DFT results

According to MACE-MPA-0 (machine-learned potential), ZnSc₂O [#160] has an elastic constant C44 of 45.92 GPa, a Poisson's ratio (Voigt–Reuss–Hill average) of 0.281, an aggregate compressional wave velocity VP of 6.452 km s⁻¹, a shear sound speed (polycrystalline) of 3.562 km s⁻¹ and a Debye temperature (elastic) of 472.9 K.
At the HSE level, NbCoRuSi₂ [#119] shows an elastic constant C44 of 83.51 GPa, a Poisson's ratio (Voigt–Reuss–Hill average) of 0.302, an aggregate compressional wave velocity VP of 6.963 km s⁻¹, a shear sound speed (polycrystalline) of 3.706 km s⁻¹ and a Debye temperature (elastic) of 516.5 K.
At the HSE level, CaAg₃Si₂ [#65] (at the lattice parameters of CaAg₃Ga₂) shows a theoretical energy gap of 0.00 eV.
At the LAK level, Hf₃RuZn₂ [#123] (remark: doubtful: the cell isn't fully relaxed) shows a density of states within about 0.2 eV of the Fermi energy of 0.270 states/eV per atom.
According to r²SCAN, Cs₂MgI₂Cl₂ [#139] has an ε(0) of 13.3.
At the rigid-ion Morse (force field) level, ZrGe2O6 [P-31m] shows a min. optical phonon freq. at Γ (imag. as negative) of 192.4 1/cm.
At the GGA-PBEsol level, V₆IrGe [#200] (remark: doubtful) shows an electron-phonon interaction constant lambda of 1.057 and an electron MFP at room temperature of 1.479 nm.
According to r²SCAN, Hg4ZnSe2Te3 [R3m] (-1% biaxial strain in the (11-20) plane) has a V/N of 31.4 A^3/atom.
According to MACE-MPA-0 (machine-learned potential), LaAu₄In [#216] has an aggregate compressional wave velocity VP of 2.761 km s⁻¹, a shear sound speed (polycrystalline) of 1.017 km s⁻¹ and a Debye temperature (elastic) of 123.3 K.
At the GGA-PBEsol level, Rh₂CuAl₃ [#156] (remark: without LO-TO splitting) shows a highest-frequency Γ mode without LO–TO splitting of 370 1/cm.
According to GGA-PBEsol, Ti₃Ru₄Cu [#166] has a V/N of 13.7 A^3/atom.
At the PET-OMat-S (machine-learned potential) level, ZrZnCoAl [#216] (remark: without LO-TO splitting) shows a highest-frequency Γ mode without LO–TO splitting of 262 1/cm.